compound & space group & case & method & result \\
\hline
Zn$_{4}$AuCu & P4/mmm, tetragonal & same cell size and shape as Pd$_{4}$AuCu & r2SCAN meta-GGA & mean nearest-neighbour (NN) spacing 2.686 Å; mean distance between the zinc site and the 12 closest atoms 2.758 Å \\
Zn$_{2}$SnGeN$_{4}$ & Pc, monoclinic & - & PET-MAD-S 1.6 (machine-learned potential) & transverse wave speed c$_{T}$ in a polycrystalline solid 3.636 km s⁻¹; Debye temperature from elastic wave velocities 521.3 K \\